When an O vacancy near the interface of amorphous Al2O3 on amorphous SiO2 (1.7 Å into the amorphous SiO2 from interface 1, at a site bonded to 2 Si) is calculated with HISS (remark: one site in one model; shallow levels aren't counted), the stable charge with the Fermi level at the VBM of amorphous Al2O3 is 2 e and the stable charge with the Fermi level at the CBM of amorphous Al2O3 is 0.00 e. We ran HSE06 ΔSCF on r2SCAN+rVV10 geometries on a C atom (in CO2; bonded to 2 O, and to O of the surface) of reacted CO2 (inserted into a surface Si-O bond) on amorphous SiO2 with 4.1 OH per nm² (coverage 0.69 per nm²) (remark: not checked against measurements; one small patch, and a learned potential made the glass; the surface is metastable, as it has a lower form; other products may be lower; less sure, as electrons probably drifted into a level that the hole pulls down) and found that its core-level C 1s binding-energy shift (relative to C bonded to 2 O in gaseous CO2) is -0.90 eV. We ran DFT-r2SCAN on a Zn atom (bonded to 4 O; to 5 O without the defect; 2.27 Å from the defect) at an O vacancy holding two H (charge +2; as one H on metal and a hydroxyl; the missing O was bonded to 1 In, 1 Ga and 2 Zn; nearest metals Ga at 1.8 Å, Zn at 2.1 Å, In at 2.3 Å, Zn at 2.5 Å and Zn at 3.3 Å) in melt-quenched amorphous InGaZnO<sub>4</sub> (quench rate 270 K/ps) (remark: not checked against measurements; a learned potential made the glass; without the cell's charged background, about 0.2 eV higher per unit of positive charge; with the core hole its sign may differ) and found that its initial-state Zn 1s binding-energy shift (relative to its element's mean in the defect-free film) is -0.17 eV and its initial-state Zn 1s binding-energy shift (relative to the same atom without the defect) is 0.05 eV. We ran RPBE on Ta (Im-3m) (in tension along [110], other stresses relaxed) (remark: not checked against measurements; in r2SCAN an instability sets in before the peak) and found that its engineering tensile strain at the peak stress is 35 %. When ZB AlN containing silicon dopants on 6.25% of cation sites and compensating cation vacancies at a site fraction of 2.08% (zero pressure, one Al<sub>44</sub>Si<sub>3</sub>N<sub>48</sub> SQS) is calculated with r2SCAN+rVV10 (remark: not checked against measurements), the energy relative to the wurtzite phase is 51.3 meV per formula unit. When gaseous P(OH)3 (name: trihydroxyphosphine) is calculated with ωB97M-V//ωB97X-D3(BJ), the change in the cation's energy on relaxing from the neutral's geometry is -1.02 eV. When a Zr<sub>W</sub> center in 2H-WSe<sub>2</sub> is calculated with r2SCAN+rVV10, the Bader charge of the Zr atom (defect charge -1) is 1.75 e and the Bader charge of the Zr atom (defect charge -2) is 1.72 e. We ran RPBE//r2SCAN+rVV10 on the reaction HfCl4 → HfCl3* + Cl* (dissociative adsorption) on unpassivated a-Al<sub>2</sub>O<sub>3</sub> surface (1.11 nm² surface cell) (remark: r2SCAN+rVV10 missed its lab check on barriers; one patch of a glass that a learned potential made) and found that its activation barrier (from the adsorbed state) is 0.14 eV, its transition-state energy (relative to the separated reactants) is -1.42 eV and its reverse barrier is 0.23 eV.